{"compound": "ordered Ba₀.₅Ca₀.₅O₁₀", "space_group": "I4/mmm, No. 139", "method": "r2SCAN+D3(BJ)", "density of states N(E) averaged over approximately EF ± 0.4 eV [states/eV per atom]": 0.825}
{"compound": "Pd₁₄AuBi", "space_group": "P4/mmm, No. 123", "method": "HSE06", "density of states N(E) averaged over approximately EF ± 0.4 eV [states/eV per atom]": 0.934}
{"compound": "Al₃Ga₅P₂Sb₆", "space_group": "Pm, No. 6", "method": "v2-sregTM", "density of states N(E) averaged over approximately EF ± 0.4 eV [states/eV per atom]": 0.045}
{"compound": "Hf₃TiNi₂Si₄", "space_group": "Amm2, No. 38", "method": "SCAN", "density of states N(E) averaged over approximately EF ± 0.4 eV [states/eV per atom]": 0.412}